Calculated properties

With r2SCAN+rVV10 shifted to the HSE06 gap, we obtain for ScPm₂Rb₃Te₆ (No. 12) (remark: 4f levels left out) a calculated onset above band gap of 0.68 eV, an onset of direct absorption at 10 per μm of 2.62 eV, a direct absorption at 589 nm of 0.00 per μm and an efficiency of an ideal solar cell 0.5 μm thick by direct absorption of 8.8 %.
Calculations on ZnSr₂O₃ (No. 71) with r2SCAN shifted to the HSE06 gap yield a calculated onset above band gap of 1.14 eV, an onset of direct absorption at 10 per μm of 4.19 eV, a direct absorption at 589 nm of 0.00 per μm and an efficiency of an ideal solar cell 0.5 μm thick by direct absorption of 4.0 %.
With r2SCAN+U shifted to the HSE06 gap, we obtain for Ca₂MnCr₂O₈·2H₂O (No. 2) a calculated onset above band gap of 0.04 eV, an onset of direct absorption at 10 per μm of 3.01 eV, a direct absorption at 589 nm of 0.00 per μm and an efficiency of an ideal solar cell 0.5 μm thick by direct absorption of 10.5 %.
Calculations on AuK₅O₂Te (No. 123) with r2SCAN+rVV10 shifted to the HSE06 gap yield a calculated onset above band gap of 0.55 eV, an onset of direct absorption at 10 per μm of 4.03 eV, a direct absorption at 589 nm of 0.00 per μm and an efficiency of an ideal solar cell 0.5 μm thick by direct absorption of 3.8 %.